Simulation summary

According to r²SCAN, Ag2YTe2F in Cmmm has a density of states within about 0.2 eV of the Fermi energy of 0.179 states/eV per atom. At the LDA level, tetragonal nickel oxide (NiO) in P4/nmm shows a density of states within about 0.2 eV of the Fermi energy of 0.778 states/eV per atom, an average electron speed at the Fermi level of 2.400 10⁵ m/s and a highest spin moment of any atom of 0.000 μB. When NiO (Fm-3m) is measured, the ordered moment is 1.77 μB (for Ni). At the PBEsol level, hexagonal SnMoSe2Te2 in P-6m2 shows a density of states within about 0.2 eV of the Fermi energy of 0.326 states/eV per atom. According to PBE, tetragonal TaNbCo6 in P4/mmm (+2% uniaxial strain along [100]) has a density of states within about 0.2 eV of the Fermi energy of 0.948 states/eV per atom. At the PBEsol level, orthorhombic TaNbCN in Pmm2 (-1.2% biaxial strain in the (010) plane) shows a density of states within about 0.2 eV of the Fermi energy of 0.506 states/eV per atom, an average electron speed at the Fermi level of 3.910 10⁵ m/s, a total energy per atom referenced to zero strain of 7.530 meV per atom and an average in-plane stress (tensile positive) of -9.244 GPa. According to LDA, tetragonal FeCoNi in I4mm has a density of states within about 0.2 eV of the Fermi energy of 1.204 states/eV per atom, an average electron speed at the Fermi level of 2.565 10⁵ m/s, a spin polarization near E_F of -60.18 % and a highest spin moment of any atom of 2.354 μB. At the PBE level, cubic KBi2 in Fd-3m (remark: doubtful) shows a density of states within about 0.2 eV of the Fermi energy of 0.625 states/eV per atom. According to PBEsol, a 2D slab of WHfTe4 has a density of states within about 0.2 eV of the Fermi energy of 0.597 states/eV per atom. According to PBEsol, trigonal Ti2CrN3 in P-3m1 (+4.5% uniaxial strain along [0001]) has a density of states within about 0.2 eV of the Fermi energy of 0.506 states/eV per atom, a spin polarization near E_F of 16.74 % and a highest spin moment of any atom of 2.257 μB. At the WC level, cubic scandium nitride shows a density of states within about 0.2 eV of the Fermi energy of 0.028 states/eV per atom. At the PBE+D3(BJ) level, trigonal HfPd2Te4Se2 in P3m1 (-0.8% biaxial strain in the (0001) plane) shows a density of states within about 0.2 eV of the Fermi energy of 0.486 states/eV per atom, a total energy per atom referenced to zero strain of 1.137 meV per atom and an average in-plane stress (tensile positive) of -0.924 GPa. At the r²SCAN level, Nb2CIn MAX phase in P63/mmc shows a density of states within about 0.2 eV of the Fermi energy of 0.428 states/eV per atom. At the SCAN level, rhombohedral Ti4VN5 in R-3m (+2.25% biaxial strain in the (11-20) plane) shows a density of states within about 0.2 eV of the Fermi energy of 0.479 states/eV per atom. According to r²SCAN, monoclinic TiPt2NiSi4 in Pm (+2% uniaxial strain along [010]) has a density of states within about 0.2 eV of the Fermi energy of 0.498 states/eV per atom. According to PBEsol, rhombohedral Sc4IrPtGa2 in R-3m (-1.6% biaxial strain in the (0001) plane) has a density of states within about 0.2 eV of the Fermi energy of 0.498 states/eV per atom, a total energy per atom referenced to zero strain of 6.900 meV per atom and an average in-plane stress (tensile positive) of -3.809 GPa. At the PBE level, Au2AgIn in Pmm2 (+2.4% shear strain between [001] and [100]) shows a density of states within about 0.2 eV of the Fermi energy of 0.262 states/eV per atom and an average electron speed at the Fermi level of 11.48 10⁵ m/s. At the PBE level, CaF2-type cobalt disilicide (+1% uniaxial strain along [111], other dimensions held) shows a density of states within about 0.2 eV of the Fermi energy of 0.354 states/eV per atom, an average electron speed at the Fermi level of 7.316 10⁵ m/s, a total energy per atom referenced to zero strain of 1.217 meV per atom and a uniaxial tensile stress (negative in compression) of 2.932 GPa. According to PBE, hexagonal TiPdGe in P-62m has a density of states within about 0.2 eV of the Fermi energy of 0.486 states/eV per atom. At the PBE level, hexagonal gallium selenide (GaSe) in P63/mmc (+3% biaxial strain in the (11-20) plane) shows a density of states within about 0.2 eV of the Fermi energy of 0.315 states/eV per atom, a total energy per atom referenced to zero strain of 13.84 meV per atom and an average in-plane stress (tensile positive) of 3.465 GPa. At the rSCAN level, hexagonal Cr2CN in P-6m2 (+2.4% biaxial strain in the (10-10) plane) shows a density of states within about 0.2 eV of the Fermi energy of 0.470 states/eV per atom. According to revPBE, trigonal Ga2InPSb2 in P3m1 (on the lattice of Ga2InAsSb2) has a density of states within about 0.2 eV of the Fermi energy of 0.101 states/eV per atom. According to PBEsol, hexagonal close-packed tantalum has a density of states within about 0.2 eV of the Fermi energy of 1.249 states/eV per atom and an energy relative to bcc of 291.0 meV per atom. At the PBEsol level, orthorhombic PbSnPF in Amm2 (at 2 GPa) shows a density of states within about 0.2 eV of the Fermi energy of 0.257 states/eV per atom and an average electron speed at the Fermi level of 5.700 10⁵ m/s. According to rSCAN, tetragonal La2FeAlO6 in P4/mmm has a density of states within about 0.2 eV of the Fermi energy of 0.108 states/eV per atom and a spin polarization near E_F of -44.08 %. According to r²SCAN, trigonal RhPt2 in P-3m1 (+2.25% biaxial strain in the (0001) plane) has a density of states within about 0.2 eV of the Fermi energy of 1.776 states/eV per atom and an average electron speed at the Fermi level of 3.663 10⁵ m/s. At the PBEsol level, trigonal GePbC in P3m1 shows a density of states within about 0.2 eV of the Fermi energy of 0.321 states/eV per atom. At the r²SCAN level, tetragonal CaPd2Ge2 in I4/mmm shows a density of states within about 0.2 eV of the Fermi energy of 0.497 states/eV per atom. At the WC level, FeNiB2 in Pmn21 (+6.75% shear strain between [001] and [010]) (remark: doubtful) shows a density of states within about 0.2 eV of the Fermi energy of 0.396 states/eV per atom. According to PBE, tetragonal K5NBr2 in P4/mmm (remark: doubtful) has a density of states within about 0.2 eV of the Fermi energy of 0.196 states/eV per atom. According to PW91, hexagonal Ta2RuN3 in P-6 has a density of states within about 0.2 eV of the Fermi energy of 0.693 states/eV per atom. According to PBE, monoclinic ZrTi3Si4 in Pm (+3.6% shear strain between [100] and [010]) has a density of states within about 0.2 eV of the Fermi energy of 0.323 states/eV per atom, a total energy per atom referenced to zero strain of 5.520 meV per atom and a shearing stress of 3.110 GPa. According to PBEsol, tetragonal Hf3Ge2 in P4/mbm (-3% biaxial strain in the (110) plane, other dimensions held) has a density of states within about 0.2 eV of the Fermi energy of 0.645 states/eV per atom, a total energy per atom referenced to zero strain of 37.00 meV per atom and an average in-plane stress (tensile positive) of -11.52 GPa.